crystal	symmetry	case	method	remark	result
GaN	-	B-for-Ga substitution adjacent to a Ca-for-Ga substitution, net magnetization 1 μB (q = 0), 0 μB (q = -1)	HSE06	-	(0/−1) CTL above the VBM 1.05 eV; (0/−1) CTL below the CBM 2.16 eV
alpha-Al$_{2}$O$_{3}$	#167	Mg-for-Al substitution adjacent to an interstitial H atom, net magnetization 2 μB (q = +2), 1 μB (q = +1)	HISS	it has rearranged away from the named sites; one charge is never the lowest (negative U); this method missed its lab check	(+2/+1) CTL above the VBM 1.01 eV; (+2/+1) CTL below the CBM 8.44 eV
CdI2-type HfS$_{2}$	-	interstitial Pt atom	r2SCAN+rVV10 with HSE06 band edges	a lower state may be missing; not converged with the cell's size; spin-orbit coupling matters here, and is left out; less sure for a partly filled d or f shell; a charge may not be stable	(+4/+3) CTL above the VBM 0.24 eV; (+4/+3) CTL below the CBM 1.61 eV
MgZn7Se8	F-43m	Ag on Mg's site, an ordered alloy	DD-RSH-CAM	less sure for a partly filled d or f shell; a lower state may be missing; this method missed its lab check	(+1/0) CTL above the VBM 0.28 eV; (+1/0) CTL below the CBM 2.92 eV; (0/−1) CTL above the VBM 0.85 eV; (0/−1) CTL below the CBM 2.35 eV
rhombohedral LaAlO3	R-3c	Ti on La's site	r2SCAN with HSE06 band edges	less sure for a partly filled d or f shell; r2SCAN misplaces the host's 4f levels; the host's gap may be too narrow; this method missed its lab check	(+1/0) CTL above the VBM 2.70 eV; (+1/0) CTL below the CBM 2.62 eV; (0/−1) CTL above the VBM 3.98 eV; (0/−1) CTL below the CBM 1.34 eV
GaAs	-	Ga antisite on the As site adjacent to a missing As atom, lowest formation energy configuration for each q	HSE06	-	(+1/0) CTL above the VBM 0.53 eV; pressure dependence of the (+1/0) level above E$_{V}$, d(E$_{T}$ − E$_{V}$)/dP -191 meV/GPa; ∂(E$_{CBM}$ − ε(+1/0))/∂P 308 meV/GPa
Si	-	substitutional Bi atom adjacent to a substitutional C atom, lowest formation energy configuration for each q	r2SCAN	-	(0/−1) CTL above the VBM 0.72 eV; pressure dependence of the (0/-1) level above E$_{V}$, d(E$_{T}$ − E$_{V}$)/dP -3 meV/GPa; ∂(E$_{CBM}$ − ε(0/-1))/∂P -15 meV/GPa
normal spinel MgAl$_{2}$O$_{4}$	-	Er-for-Mg substitution	DD-RSH-CAM	a lower state may be missing; the host's gap may be too wide; the carriers may be the host's own; this method missed its lab check; 4f levels left out	(+1/−1) CTL above the VBM 8.72 eV; (+1/−1) CTL below the CBM 0.52 eV